First-principles data

Formula & Case & Theory & Remark & Reverse E$_{a}$ relative to isolated adsorbed products [eV] \\
\hline
hydrogen transfer to the surface (CH$_{3}$CH(CH$_{2}$)CH$_{3}$* → CH$_{3}$C(CH$_{2}$)CH$_{3}$* + H*) on θ-CuAl$_{2}$(001) with Al termination and an initial N adatom density of 8.2 nm⁻² & in-plane cell area 1.46 nm² & r2SCAN+rVV10//rev-vdW-DF2 & the same calculation in rev-vdW-DF2 missed its lab check on clean surfaces' barriers; the surface itself rearranges; the layer rearranges into a higher form than its reference, and a lower one may exist; the layer rearranges into a lower form than its reference; the layer has a lower arrangement that the search missed; the search may have missed a lower arrangement of the layer; may include a further rebuilding of the surface & 1.05 \\